Calculated properties

A surface Co atom (bonded to 6 Si, and to C of the adsorbate; 0.1 Å below the adsorbate-free surface's top heavy atom) beside intact adsorbed CoCp(CO)2 on bare CoSi2(111) slab whose topmost trilayer is Si–Co–Si (coverage 0.91 per nm²) was studied in r2SCAN ΔSCF on r2SCAN+rVV10 geometries (remark: its lab check passed, but had no case like this; partly dissociated, with a bond stretched by over 18%), where its Co 2p3/2 BE shift from the substrate signal equals 0.31 eV, its Co 2p3/2 BE shift from the substrate line (initial-state part only) equals 0.48 eV and its screening component of the substrate-referenced cobalt 2p3/2 binding-energy shift equals -0.17 eV.
A surface Co atom (bonded to 9 Co, and to Mo of the adsorbate; 0.2 Å below the adsorbate-free surface's top heavy atom) beside the adsorbed product of the step MoF6 → MoF5* + F* on uncovered (0001) face of cobalt (coverage 1.19 per nm²) was studied in r2SCAN ΔSCF on r2SCAN+rVV10 geometries (remark: its lab check passed, but had no case like this; the product may have lower forms; about the mean of a spin-split line), where its Co 2p3/2 BE shift from the substrate signal equals -0.08 eV, its Co 2p3/2 BE shift from the substrate line (initial-state part only) equals 0.06 eV and its screening component of the substrate-referenced cobalt 2p3/2 binding-energy shift equals -0.14 eV.